First-principles data

| formula | symmetry | case | theory | result |
|---|---|---|---|---|
| Cl2O2Se | Fdd2, no. 43 | P = 4 GPa | rev-vdW-DF2 | cell volume per atom 18.5 Å³/atom |
| Ru3Co2Rh3 | Pmm2 | at 7.5 GPa | r2SCAN meta-GGA | calculated band gap E_g 0.00 eV |